We ran rev-vdW-DF2 on the reaction Al(CH3CH(CH2)CH3)3(g) + RuCp2(g) → RuAl(s) + 23/8 CH3C(CH2)CH3(g) + 7/2 CH3CCH(g) (remark: this method missed its lab check, putting depositions too far uphill) and found that its E_elec(products) − E_elec(reactants) is 5.38 eV, its Gibbs free energy of reaction at 200 °C and 1 bar partial pressure of each gas is 1.14 eV, its Gibbs free energy of reaction at 300 °C and 1 bar partial pressure of each gas is 0.33 eV and its Gibbs free energy of reaction at 400 °C and 1 bar partial pressure of each gas is -0.47 eV.
When monolayer TaOF2 in the NbOI2 structure (undisplaced configuration, polar-phase lattice constants) is calculated with r2SCAN+rVV10 (remark: not checked against measurements; it has no polar well), the relative energy vs. the polar state is 0.0 meV per 8-atom cell.
We ran DFT (r2SCAN) on indium diffusing by the vacancy mechanism in cubic Mo3Al [Pm-3n] (substituting for Mo, as a complex with a vacant Mo site) (remark: not checked against measurements) and found that its vacancy–solute binding energy, positive for attraction is 1.62 eV.
We ran ωB97X-D3(BJ) on the product complex of the gas-phase ligand exchange SiH(CH3)2(N(CH3)2) + Al(CH3)3 → Si(CH3)3(N(CH3)2) + AlH(CH3)2 (singlet) and found that its d(Al–H) for the bond formed by the reaction is 1.61 angstrom and its aluminum-hydrogen bond order from Mayer analysis for the bond that the reaction forms is 0.92.
When the ligand transfer F* + SiCl3(CH3) → Cl* + SiFCl2(CH3), which hands Cl to a top In atom (originally bonded to 3 O and 3 F) on fluorinated bixbyite In2O3(111), with 3.4 F per nm² (1.78 nm² cell) is calculated with transition-state theory on RPBE//r2SCAN+rVV10 (remark: r2SCAN+rVV10 missed its lab check on barriers), the log10 r (r in s⁻¹ per free site) from the gas phase at 1 Torr, 150 °C is -21.1, the log10 r (r in s⁻¹ per free site) from the gas phase at 1 Torr, 250 °C is -17.0 and the log10 r (r in s⁻¹ per free site) from the gas phase at 1 Torr, 350 °C is -14.2.
When interstitial oxygen near the 4H-SiC(11-20)/SiO2 interface (1.7 Å into the 4H-SiC from interface 2, bonded to 3 Si at charge +2, bonded to 1 C + 1 Si at charge -2) is calculated with hybrid DFT (HSE06) (remark: one site in one model), the M_tot (spin) for charge state -1 is 1 μ_B, the shortest bond length of the O atom, to C, charge state -1 is 1.430 angstrom, the IAO charge of the O atom, charge state -1 is -0.66 e and the largest Hirshfeld atomic magnetic moment, on C, in charge state -1 is 0.58 μ_B.
We ran LAK on r2SCAN geometries on an O atom (bonded to 2 In and 2 Zn; 3.39 Å from the defect) at an O vacancy with one H 2.5 Å away (charge -1; as H on metal; the missing O was bonded to 3 In and 1 Zn; the metals nearest to the vacant site are In at 1.6 Å, In at 1.8 Å, Zn at 2.7 Å, In at 2.7 Å and In at 3.3 Å) in amorphous mixed oxide of indium, gallium and zinc in the atomic proportions 5:1:3 (remark: such values missed their lab check; a learned potential made the glass; metals trap two of the electrons, and in HSE06 such forms are almost never as stable as charge +1) and found that its ¹⁷O QCC (C_Q) is -1.74 MHz.
We ran DFT (r2SCAN) on polar orthorhombic (Pca21) HfO2 with La on 6.25% of the cation sites and Nb on 6.25% of the cation sites ((001) film at -2% biaxial strain, one quasi-random Hf28La2Nb2O64 cell, uniform polarization reversal with the polar and spacer layers swapping roles) (remark: the same calculation in r2SCAN+rVV10 missed its lab check; real films switch at far lower fields) and found that its intrinsic coercive field from max. dE/dP along the path, forward switching is 14.1 MV/cm and its intrinsic E_c from the steepest slope of the path (backward) is 14.6 MV/cm.
We ran PBEsol ΔSCF on r2SCAN+rVV10 geometries on a C atom (bonded to 3 H and N; C-N 1.50 Å; one of 3 alike) of intact adsorbed Hf(NEtMe)4 on bare β-Si3N4(0001) (coverage 0.67 per nm²) (remark: its lab check passed, but had no case like this; the surface is metastable, as it has a lower form; partly dissociated, with a bond stretched by over 18%) and found that its C 1s core-level binding energy (CLBE, from the surface's pre-adsorption vacuum level, aligned to one measured peak) is 291.11 eV.
When gaseous Mn(OH)(Me-amd) (name: (N,N'-dimethylacetamidinato)(hydroxo)manganese) is calculated with G0W0@ωB97X-D3(BJ)//ωB97X-D3(BJ) (remark: not checked against measurements), the negative of the energy of occupied level 31 relative to vacuum, counted from the highest, degenerate levels grouped is 29.0 eV.
When an O atom (neighbours In at 2.08 Å (which has 5 O), In at 2.12 Å (6 O), In at 2.12 Å (6 O)) in amorphous In-Zn oxide (In:Zn = 1:1) (defect-free, quenched sample 5, 1 eV broadening, energy scale calibrated to ZnO's measured peak) is calculated with r2SCAN with a full core hole (remark: such values missed their lab check; a learned potential made the glass), the rising-edge energy at 0.25 Mb in the O K-edge absorption spectrum is 531.20 eV, the absorption-weighted mean photon energy ⟨E⟩ at the O K edge from 528 to 548 eV is 537.81 eV, the O K-edge NEXAFS peak position (1st of 2) is 533.2 eV and the E_peak (O K-edge XAS, 2nd of 2 peaks) is 537.1 eV.
When the band of the O-H stretch of OH bonded to two Hf (the higher in wavenumber of 2 such; one mode per cell) at the reacting site after the step O-H* + O-MoO2Cl* → (O)2MoO2* + HCl (earlier: MoO2Cl2 binds at O-H and loses Cl as HCl) on hydroxylated (001) surface of monoclinic HfO2 with 7.6 bridging OH groups per nm² (cell area 1.1 nm²) is calculated with DFT-PBEsol (remark: the product may have lower forms), the mean length of the bonds involved in the stretch is 0.969 angstrom.